First-principles data

r2SCAN+rVV10//rev-vdW-DF2 gives the surface reaction Ru(CH₂CHCHCH₂)(CO)₃(ads) → Ru(CH₂CHCHCH₂)(CO)₂(ads) + CO(ads) on NH-covered Ru(0001) (7.5 NH per nm²) (1.59 nm² of surface per periodic cell) (remark: the same calculation in rev-vdW-DF2 missed its lab check on clean surfaces' barriers; the layer has a lower arrangement that the search missed) an energy of the transition state relative to the gas-phase reactant of -3.23 eV.